crystal	symmetry	experiment	method	result
orthorhombic Ag2Se3Si	Cmc2_1	-	PBE	mass density 5.23 g cm⁻³; energy relative to competing phases 16 meV/atom; atomisation energy per atom 3.17 eV atom⁻¹
rhombohedral Co3GaS2Sn	R3m	-	PBE	average volume per atom 15 Å³ per atom
tetragonal LaN2PaTe	I4mm	-	PBE	E_form -1.7 eV atom⁻¹
triclinic BaMo2O4	P-1	-	r²SCAN+U	average volume per atom 16 Å³ per atom
LiMn2SnSe4	I-42m	-	PBE	E_form -0.5 eV atom⁻¹
tetragonal Ba2FInO3	P4/nmm	-	r²SCAN	average volume per atom 17 Å³ per atom
tetragonal FeO6PbRa2	I4mm	-	r²SCAN	magnetization M 0.0 Bohr magnetons per atom
triclinic AsClF7Sb	P-1	-	r²SCAN+D4	mass density 3.55 g cm⁻³; energy relative to competing phases 25 meV/atom
tetragonal ordered TiNiGe0.5Si0.5	P-4m2	-	r²SCAN	average volume per atom 14 Å³ per atom
monoclinic Ag3O4V	-	-	HSE06	theoretical band gap 2.0 eV
C1b MnPtSn	-	-	r²SCAN+rVV10	mass density 10.38 g cm⁻³; energy relative to competing phases -33 meV/atom; atomisation energy per atom 4.89 eV atom⁻¹; N(EF) 0.56 per eV per atom
CaMn2B2	I4/mmm	-	r²SCAN	average volume per atom 14 Å³ per atom
tetragonal GeLi2Se4Zn	I-4	GeLi2Se4Zn (monoclinic, Pc): band gap = 1.86 eV	HSEsol	theoretical band gap 2.9 eV
UMgGa	P-62m	-	r²SCAN	mass density 7.97 g cm⁻³; energy relative to competing phases 46 meV/atom; atomisation energy per atom 3.49 eV atom⁻¹; N(EF) 0.12 per eV per atom
SrGa4	I4/mmm	-	r²SCAN	B0 58 GPa
tetragonal Mn2O7Sr3	I4/mmm	-	r²SCAN+U	mass density 5.56 g cm⁻³; energy relative to competing phases 8 meV/atom